elemental silicon, complex formed by a native silicon interstitial and gold at a substitutional site (Si_i–Au_Si), net spin 1 μB at charge 0 and 0 μB at charge -1, in a metastable form at charge -1
functional: HSE06 hybrid DFT
remark: it has rearranged away from the named sites; one charge is never the lowest (negative U)
mass-weighted displacement ΔQ between the charge states (0/-1): 0.24 amu^½ Å
largest displacement of an atom between the charge states (0/-1): 0.01 Å